DFT results

| Formula | Space group | Case | Functional | Remark | Valence band maximum below the vacuum level [eV] | observed |
|---|---|---|---|---|---|---|
| rhombohedral Cd3Hg2SeTe4(11-20) slab | R3m | 9.1 Å thick | BEEF-vdW | - | 5.4 | - |
| monoclinic Zr2Sn3S3Se7 | Cm | two-dimensional (2D) nanosheet, 2 layers thick | r²SCAN | doubtful | 6.2 | - |
| monoclinic LiTlCl4 | C2/m | two-dimensional (2D) nanosheet, 1-layer-thick film | r²SCAN+D4 | - | 8.5 | - |
| orthorhombic BaZnCl4(001) slab | Pbcn | 3.4 Å thick | r²SCAN+D4 | - | 7.6 | - |
| HfO2 | Pmn21 | (100) surface, 5.1 Å film | MS1 | - | 5.2 | - |
| trigonal Pb2GeBr6 | P-31m | two-dimensional (2D) nanosheet, 1-layer-thick film | r²SCAN+rVV10 | - | 6.9 | - |
| orthorhombic MgSnO2(010) slab | Ama2 | 9.3 Å thick | r²SCAN | - | 4.5 | - |
| SC16 GaAs | Pa-3 | (001) surface, 3.5 Å film | WC | - | 5.4 | GaAs (F-43m): ionisation energy 5.4 eV ((001) face, c(2x8) reconstruction, corrected value, ultraviolet photoemission) |
| LaCu2F6 | C2/m | (010) surface, 4.1 Å film | HSE | - | 5.0 | - |
| In6P5As | C2 | (100) surface, 6.3 Å film | HISS | - | 5.8 | - |
| USeO5 | P21/m | sheet, 2 layers | rVV10 | - | 7.2 | - |
| tetragonal CsNaPo(100) slab | P4/nmm | 10.7 Å thick | LDA | - | 3.4 | - |
| monoclinic Bi3PS3(010) slab | P21/m | 10.2 Å thick | GGA-PBEsol | - | 4.8 | - |
| tetragonal Ba2MgS2I2(100) slab | I4/mmm | 12.4 Å thick | WC | - | 4.1 | - |
| orthorhombic SnSiO4(010) slab | Cmmm | 6.4 Å thick | GGA-PBEsol | - | 7.6 | - |
| double perovskite Sr2CuOsO6(100) slab | - | 5.3 Å thick | r²SCAN+D3(BJ)-ATM | - | 4.6 | - |
| orthorhombic ZnTe(010) slab | Pmmn | 6.6 Å thick | GGA-PBEsol | - | 5.3 | ZnTe (cubic): ionisation energy 5.76 eV (298 K, photoelectric threshold) |
| SrB2C2 | - | (100) thin film, ~8 Å slab cut parallel to the {110} planes of the tetragonal parent structure | r²SCAN | - | 4.1 | - |
| MgZn2Se3 | I-4m2 | (100) surface, 6.1 Å film | PBEsol+D3 | - | 5.8 | - |
| double perovskite Sr2LuBiO6(010) slab | - | 5.9 Å thick | optB88-vdW | - | 4.8 | - |
| orthorhombic perovskite LuCoO3(100) slab | - | 5.4 Å thick | GGA-PBEsol | - | 4.7 | - |
| Li3NbO4 | Pmn21 | (110) surface, 8.5 Å film | r²SCAN | - | 6.7 | - |
| orthorhombic Ba2HfOS3(010) slab | Immm | 10.0 Å thick | HSEsol | - | 5.0 | - |
| SiBiTe3 | - | sheet | v2-sregTM | - | 5.5 | - |